DFT results

formula & symmetry & functional & result \\
\hline
Cs3Mn2Cl2F5 & I4/mmm & r²SCAN+U & Bader volume averaged over Cs sites 31.9 Å3; Bader volume averaged over Mn sites 11.0 Å3; Bader volume averaged over Cl sites 31.5 Å3; Bader volume averaged over F sites 15.0 Å3 \\
CoNiIr & Imm2 & DFT (r2SCAN) & Bader volume averaged over Co sites 10.0 Å3; Bader volume averaged over Ni sites 10.2 Å3; Bader volume averaged over Ir sites 16.1 Å3 \\